DFT results

crystal & space group & theory & direct absorption edge (α = 1 μm⁻¹) [eV] & computed offset of the absorption onset above the band gap [eV] & direct absorption edge (α = 10 μm⁻¹) [eV] & α_direct at λ = 589 nm [per μm] & ideal solar cell efficiency for a 0.5 μm thick absorber with direct absorption only [%] \\
\hline
tetragonal Cs4US4 & I-42m, #121 & r2SCAN+rVV10 shifted to the HSE06 gap & 2.98 & 0.03 & 4.49 & 0.00 & 1.6 \\
BaFeSi4O10 & P4/ncc & r2SCAN+U shifted to the HSE06 gap & 4.91 & 0.68 & 6.24 & 0.00 & 0.0 \\
triclinic C10H10N6 & P-1, #2 & r2SCAN+rVV10 shifted to the HSE06 gap & 5.52 & 0.01 & 5.57 & 0.00 & 0.0 \\
monoclinic C15H18ClF2NO & C2, #5 & r2SCAN+rVV10 shifted to the HSE06 gap & 5.11 & 0.07 & 5.31 & 0.00 & 0.0 \\